{"formula": "gas-phase dissociative ionization e⁻ + La(OH)(OEt)2 → La(OH)(OEt)⁺ + OEt + 2 e⁻", "xc": "CCSD(T)//ωB97X-D3(BJ)", "remark": "not checked against measurements; a structure keeps a stray imaginary mode", "thermodynamic threshold energy at 0 K [eV]": 9.53}
{"formula": "monoclinic Ga1 In1 O4 Zn1", "sg": "P2/m", "case": "defect pair of substitutional Al on the Zn site and substitutional Li on the Zn site, Ga and Zn ordered in rows, charge +1, spin 1/2, about C1 symmetry, nucleus: Zn with 4 O at 1.96 to 2.04 Å, 2.04 Å from the atom with the most spin", "xc": "DD-PBE0 on HSE06 geometries", "zinc-67 nuclear quadrupole coupling constant (NQCC) [MHz]": 14.2, "atomic spin population (Voronoi partitioning) [electrons]": -0.002}
{"formula": "tetragonal Al3 Nb1", "sg": "I4/mmm", "case": "S bound to the Al vacancy, symmetry-distinct Al site of lowest energy, 4 S–Nb and 8 S–Al contacts", "xc": "r2SCAN meta-GGA", "d_min(S-Nb) [Å]": 2.64, "d_min(S-Al) [Å]": 2.72, "distance from S to the nearest ideal Al lattice site (vacant) [Å]": 0.28}
{"formula": "threefold-coordinated Ge with two Si and one Ge neighbours and an unpaired dangling bond, near SiO₂ on relaxed Si₀.₂₅Ge₀.₇₅(001)", "case": "1.4 Å into the Si0.25Ge0.75 from interface 1, total charge 0, reaction: Ge• + HCl → Ge-Cl + H", "xc": "r2SCAN+rVV10", "remark": "one path at one site in one model; the released atom ends up bonded, not free; not checked against measurements", "forward energy barrier [eV]": 0.90, "reverse activation energy [eV]": 1.08, "total-energy change from initial to final state [eV]": -0.17}
{"formula": "single Al adatom on Si(100)-(2×1), with one OH and one H on each dimer, and every OH on the same side of the row", "xc": "r2SCAN+rVV10", "remark": "this method missed its lab check on barriers; the adatom is only metastable, as it can react with the surface; may depend on the cell and k-mesh", "hopping diffusion barrier along the second easiest direction [eV]": 0.784}
{"formula": "brookite TiO2 with 1 Ce for Ti in 16 formula units", "case": "stress-free", "xc": "r2SCAN+rVV10", "remark": "this method missed its lab check; the rutile cell can't hold a distortion that may lower it; these methods wrongly put other TiO2 phases below rutile; the brookite cell's phonons weren't tested", "energy with the rutile phase taken as zero [meV per formula unit]": -27.2}
{"formula": "cubic Y2O3", "sg": "Ia-3", "case": "N on O's site next to N on O's site, charge +2, spin 1, about C2 symmetry, nucleus: O with 4 Y at 2.18 to 2.37 Å, 3.45 Å from the atom with the most spin, mean of 2 alike", "xc": "HSE06 hybrid DFT", "¹⁷O A-tensor eigenvalue of smallest magnitude [MHz]": 0.09, "oxygen-17 hyperfine interaction tensor eigenvalue with the middle absolute value [MHz]": 0.27, "principal component of A(¹⁷O) with the largest absolute value [MHz]": -1.83, "core spin-polarisation contribution to A_iso(¹⁷O) [MHz]": 0.58}
{"formula": "threefold-coordinated Ga with a dangling bond, bonded to two As and one O, near the interface of Al₂O₃ on the cation-terminated In₀.₅Ga₀.₅As(001) surface", "case": "0.5 Å into the In0.5Ga0.5As from interface 1, the upper cation-terminated (001) face of In0.5Ga0.5As against Al2O3, total charge 0, reaction: Ga• + HF → Ga-F + H", "xc": "r2SCAN meta-GGA", "remark": "one path at one site in one model; the released atom ends up bonded, not free; an end point may not be fully relaxed; more than one step, with one saddle converged; not checked against measurements", "transition-state energy, E_TS, with the bare neutral dangling bond and HF in the gas phase as the energy zero [eV]": 0.18}
{"formula": "anatase TiO₂ supercell of 16 formula units with 1 Pb and 2 Ta substituting for Ti", "case": "lowest in energy of the arrangements tried, relaxed to σ_ij = 0, P1 space group, ideal anatase frame with a ≤ b, one domain, fixed-strain response at 0 K", "xc": "r2SCAN+rVV10 with PBEsol's Born charges and ε∞", "remark": "this method missed its lab check; the cell is polar, so this may be a frozen ferroelectric's response", "effective dielectric constant along the b axis over a ±1 MV/cm field range": 46.4, "induced polarization along b at 1 MV/cm (stiffer sense) [μC cm⁻²]": 3.98, "W_st (1 MV/cm, E ∥ b, stiffer sense) [J/cm³]": 1.97, "P(1 MV/cm) − P(0) along the softer sense of b [μC cm⁻²]": 4.06, "ESD at 1 MV/cm along b (softer bias polarity) [J/cm³]": 2.02}
{"formula": "hydroxylated wurtzite ZnO(0001), with 5.6 bridging OH per nm²", "case": "surface O atom (bonded to 3 Zn, and to Sn of the adsorbate; level with the adsorbate-free surface's top heavy atom) beside the adsorbed product of the step O-H* + SnMe4 → O-SnMe3* + CH4, coverage 0.92 per nm²", "xc": "r2SCAN ΔSCF on r2SCAN+rVV10 geometries", "remark": "its lab check passed, but had no case like this; the slab has an unscreened polarization field; the slab's own field lowers the top's lines by roughly 0.2 eV against the substrate's; the product may have lower forms", "O 1s core ionization energy (relative to the vacuum level of the surface with no adsorbate, calibrated using one experimental peak) [eV]": 533.29, "O 1s BE shift from the substrate signal [eV]": 0.02, "initial-state contribution to the O 1s core-level shift relative to the substrate peak [eV]": 0.02}
{"formula": "IrSi", "sg": "Pnma", "case": "Re migration by the vacancy mechanism, on Ir's site, paired with a vacancy of Ir, axes b < a < c", "xc": "PBEsol on r2SCAN geometries", "remark": "not checked against measurements", "vacancy–solute binding energy, positive for attraction [eV]": 0.10}
{"formula": "Si adatom on the stepped Mo(321) surface", "case": "1.8 × 10¹⁴ Si atoms/cm², lowest-energy position", "xc": "BEEF-vdW on rescaled rev-vdW-DF2 geometries", "remark": "the same calculation in rev-vdW-DF2 missed its lab check on pure metals", "E_ads(Si) referenced to Si(s), negative if exothermic [eV]": -1.49}